formula; space group; case; method; remark; result
CoFe; Pm-3m; (110) surface, 9.9 Å film; HSE06; doubtful: it includes the strain energy of another functional's geometry; surface energy 2.68 J/m2
Sn3Pb3Se2Te4; Cm, No. 8; -; r²SCAN; doubtful: the k-mesh, or the interpolation on it, may be too coarse; "calculated widest gap near the Fermi level 0.571 eV; calculated gap between filled and empty levels 0.571 eV"
Ir5CrTi6; Cmmm, No. 65; -; PET-OMat-S (machine-learned potential); -; elastic Debye temperature 304.3 K
Ga2Ni2LaMg; P-3m1, No. 164; neutral Ga vacancy (VGa), supercell of 24 atoms; r²SCAN; -; "mean outward shift of the defect site's first shell of neighbours 0.256 Å; largest shift of a host atom 0.566 Å"
AlIn2P3; Cm, No. 8; -; PET-OMat-S+D3(BJ) (machine-learned potential); -; volume 23.6 Å³/atom
TiSc4N5; I4/mmm, No. 139; neutral Sc vacancy (VSc) (site 1 of 2), vs. pure elements, 50 atoms/cell; r²SCAN; -; defect formation energy 6.42 eV
Ta7Ni6; R-3m; (10-11) surface, 12.5 Å film; r2SCAN+rVV10; -; surface energy 3.36 J/m2
GaTaOCl4; C2, No. 5; sheet, 2L; rVV10; -; ionization energy 7.22 eV
Al2ZnAu8; P-1, No. 2; -; r²SCAN; -; energy of formation -0.23 eV/atom
Ga7InBa2; P-4m2, No. 115; neutral O at an interstitial site (O_i), supercell of 30 atoms; HISS; -; density of states within about 0.4 eV of the Fermi level 0.201 states/eV per atom
BaSiF6; Fm-3m; -; r2SCAN+D3(BJ); -; "calculated widest gap near the Fermi level 7.796 eV; calculated gap between filled and empty levels 7.796 eV"
SbSe2; C2/m, No. 12; sheet, 1-layer; HSE06+D3; -; calculated smallest direct gap 2.314 eV